Computed values

## BaGaP2O8 [C2/m], Si substituting for P, 1 in 6
r2SCAN+SOC results
density of electronic states g(E) within roughly 0.4 eV on either side of the Fermi level: 0.745 states/eV per atom

## SrCo6S8 [R-3]
r2SCAN results
remark: doubtful: the average over energy may be far from the value at the Fermi level itself, and can even change the other way
density of electronic states g(E) within roughly 0.4 eV on either side of the Fermi level: 0.536 states/eV per atom

## cubic BaNbO3, cesium at the barium position, sublattice concentration 1/8
r2SCAN+D3(BJ)-ATM+SOC results
density of electronic states g(E) within roughly 0.4 eV on either side of the Fermi level: 0.269 states/eV per atom

## Sr3In7Ga4 [P-1, No. 2]
r2SCAN results
density of electronic states g(E) within roughly 0.4 eV on either side of the Fermi level: 0.323 states/eV per atom

## 2H-niobium disulfide
HSE12s results
density of electronic states g(E) within roughly 0.4 eV on either side of the Fermi level: 0.627 states/eV per atom

## MnCr2GeSe6 [R3, No. 146], neutral chromium vacancy defect (site 1 of 2), cell size N_atoms = 30
r2SCAN+rVV10 results
density of electronic states g(E) within roughly 0.4 eV on either side of the Fermi level: 0.351 states/eV per atom
spin polarization near the Fermi level: 34.84 %
total magnetization of the cell: 24.58 μ_B
highest spin moment of any atom: 4.055 μ_B

## Cu3SbSe4 [I-42m], Pd substituting for Sb, 1 in 4
r2SCAN results
density of electronic states g(E) within roughly 0.4 eV on either side of the Fermi level: 0.416 states/eV per atom

## SnSi3 [C2/m]
PBEsol results
density of electronic states g(E) within roughly 0.4 eV on either side of the Fermi level: 0.222 states/eV per atom

## Zr6MoAg [C2/m, No. 12]
vdW-DF-cx results
density of electronic states g(E) within roughly 0.4 eV on either side of the Fermi level: 1.102 states/eV per atom

## Hf3RhCu2Al3 [P31m], Zn substituting for Al, 1 in 9
r2SCAN+SOC results
density of electronic states g(E) within roughly 0.4 eV on either side of the Fermi level: 0.602 states/eV per atom

## Hf3Zr3C4N2 [P-3m1], B substituting for N, 1 in 6
HSE06 results
density of electronic states g(E) within roughly 0.4 eV on either side of the Fermi level: 0.135 states/eV per atom

## Ge2Si3C3 [Amm2, No. 38], neutral silicon vacancy defect (3-fold site), cell size N_atoms = 32
vdW-DF-cx results
density of electronic states g(E) within roughly 0.4 eV on either side of the Fermi level: 0.115 states/eV per atom

## Sr2Ni3 [Cmce, No. 64]
r2SCAN+rVV10 results
density of electronic states g(E) within roughly 0.4 eV on either side of the Fermi level: 0.755 states/eV per atom

## Hf6InN [R-3, No. 148], arsenic at the nitrogen position, sublattice concentration 1/4
r2SCAN results
density of electronic states g(E) within roughly 0.4 eV on either side of the Fermi level: 0.774 states/eV per atom

## ZrCu4Al8 [Immm, No. 71]
PBEsol results
density of electronic states g(E) within roughly 0.4 eV on either side of the Fermi level: 0.342 states/eV per atom

## Pd7InBi2Te2 [I4/mmm, No. 139], neutral palladium vacancy defect (10-fold site), cell size N_atoms = 24
HSE06 results
density of electronic states g(E) within roughly 0.4 eV on either side of the Fermi level: 0.340 states/eV per atom